As$_{2}$B$_{8}$P$_{3}$Sb$_{3}$ (P3m1, no. 156) by PET-MAD-S 1.6 (machine-learned potential) -> compression modulus 135 GPa
GeNi$_{3}$PtSi$_{3}$ (Pm, no. 6) by GGA-PBEsol -> E$_{form}$ -0.56 eV/atom
HfTi3Si4 (Pm), +1.2% uniaxial strain along [001] by MACE-MPA-0 (machine-learned potential) -> mean atomic volume 15.5 Å3/atom
O$_{2}$PbSTi (Pmm2, no. 25) by LAK (remark: doubtful: it relaxed to a cell whose proportions differ from the given one's by over 8%) -> mean atomic volume 17.7 Å3/atom